Calculated properties

crystal; space group; case; experiment; theory; remark; total magnetic moment per atom [μ_B/atom]
Co2Cu3Al2; R3m, no. 160; (0001) in-plane biaxial strain of +1%; -; PBE; -; 0.4
CrTe2; -; sheet; -; PBE; not the ground state; 0.8
Mg2Co3Pt3C2; P-4m2, no. 115; -; -; PBEsol; -; 0.3
CrPI; P-6m2, no. 187; in the unit cell of MoPI; -; rev-vdW-DF2; -; 0.8
Nb3TiO8; C2/m; -; -; LDA; doubtful; 0.0
SrRuO3; Pm-3m; on the lattice of SrNbO3; unstrained SrRuO3 (orthorhombic perovskite, Pnma): saturation moment per atom 0.28 μB; r²SCAN+rVV10; -; 0.5
Na4Ti3Cr2O12; P1; -; -; r2SCAN; -; 0.2
TiCrN2; P4/mmm, no. 123; -; -; r²SCAN+rVV10; -; 0.6
MnCoPt3Pd3; P-4m2; -; -; PW91; -; 0.9
CoFe2; Cmmm, no. 65; in the unit cell of CoAl2; -; PW91; -; 2.4
Ba2GdSbO6; Fm-3m, no. 225; -; -; PBEsol; -; 0.7
rutile vanadium(IV) oxide; P42/mnm, no. 136; -0.5% axial strain in the [001] direction; -; PBEsol; -; 0.3
CrTi2ZrN4; P2/m; -; -; SCAN; -; 0.0
Fe3NiB2; Cmcm, no. 63; (001) in-plane biaxial strain of -2%; -; LDA; -; 1.0
RuCo3Si4; R3; -2% biaxial strain in the (0001) plane; -; LDA; -; 0.0
Nb2Ni12P7; P-6; -; -; PBE; -; 0.0
ordered MnSe0.5Te0.5; P-6m2, no. 187; in the unit cell of Mn2STe; -; PBE; -; 0.0
Co2TeS2O8; C2/c, no. 15; -; -; PBE+U; -; 0.0
Sr2CoTeO6; I4/m; -; -; MS2; -; 0.3
Fe3CoNi8; Pmmm, no. 47; -; -; PBEsol; -; 1.2
TiAg; Pm-3m, no. 221; -; -; PBEsol; -; 0.5
CdCuAl4O8; F-43m; +2% biaxial strain in the (001) plane, other dimensions held; -; PBE; -; 0.1
PrOCl; P4/nmm; -3% biaxial strain in the (001) plane; -; LDA; -; 0.7
CoNi2Cu; P3m1, no. 156; -; -; PBE; -; 0.7